Simulation summary

| crystal | case | functional | remark | result |
|---|---|---|---|---|
| GaN, layered hexagonal, buckling suppressed by constraint, Sc dopant on 50% of cation sites | clamped to the wurtzite phase's (0001) plane at +2% biaxial strain, one quasi-random Ga24Sc24N48 cell | r2SCAN+rVV10 | not checked against measurements | energy difference from the wurtzite film, E − E_film(wurtzite) 90.1 meV per formula unit |
| Ag substituting for Mo at the (112)[1-10] symmetric tilt grain boundary in C11b MoSi2 | 4.89 solute atoms per nm² | LAK + Landauer transport | the same calculation in r2SCAN missed its lab check on pure metals' clean boundaries; the solute changed the boundary's structure; may not be converged; sensitive to the cell, as the crystal has few channels | Δγ_GB (specific resistance change from the clean GB) 45.9 fΩ m²; specific resistance (resistance × area) 62.2 fΩ m²; ⟨R⟩, average electron reflection probability 87.9 %; specific Landauer conductance (per unit area) 0.01412 ×10¹⁵ S/m² |
| alpha-gallium nitride | Ru_i, in its lowest form at each charge | DD-r2SCAN | the spin is unsure; a doubtful electronic state; not checked against measurements | relaxation volume ΔV_rel of the 0 charge state 20.9 Å³; slope of the defect formation energy versus biaxial strain in the (001) plane (tensile positive) for charge state 0 -335 meV/%; minimum ∂E_form/∂ε over orientations, uniaxial tension along [100] with lateral relaxation, charge state 0 -117 meV/%; highest slope of formation energy vs. tensile strain among defect orientations, uniaxial stress along [100], charge 0 -104 meV/% |
| pristine RuAl (110) facet | surface Al atom (bonded to 6 Ru and 3 Al, and to F of the adsorbate; level with the adsorbate-free surface's top heavy atom) beside reacted HF (split into F (on Al and Ru) and H (on Ru)), coverage 1.00 per nm² | RPBE ΔSCF on r2SCAN+rVV10 geometries | its lab check passed, but had no case like this; other products may be lower | Al 2p3/2 relative binding energy (substrate line set to zero) 0.96 eV |
| one added water molecule (whole or as two hydroxyls) in amorphous In-Ga oxide (In:Ga = 3:1) | - | HSE06 | a learned potential made the glass; not checked against measurements, and a related check on crystals missed | standard deviation over sites beside voids of the energy as two hydroxyls less that as the whole molecule 0.48 eV |
| the gas-phase reaction Si5H12 + HF → Si(SiH3)3F + SiH4 | - | r2SCAN-D4//PBE0-D3(BJ) | not checked against measurements | ΔH_rxn at 298 K -83.1 kJ/mol |
| Ag in place of one Si atom 4.5 Å below the Si-terminated CoSi2(111) surface | - | BEEF-vdW on rescaled rev-vdW-DF2 geometries | the same calculation in rev-vdW-DF2 missed its lab check on pure metals; the thin clean slab is slightly more stable with its upper planes slid | Ag-for-Si substitution energy vs. solid silver and silicon 2.33 eV; E_segr from a like site at 6.1 Å depth to this site (negative if exothermic) 0.01 eV |
| cubic aluminum antimonide | W_Al | HSE06 | - | minimum W–Sb interatomic distance in charge state +1 2.67 Å; Δr(W) from the lattice site, q = +1 0.08 Å; minimum W–Sb interatomic distance in charge state 0 2.69 Å; Δr(W) from the lattice site, q = 0 0.07 Å; minimum W–Sb interatomic distance in charge state -1 2.69 Å; Δr(W) from the lattice site, q = -1 0.03 Å |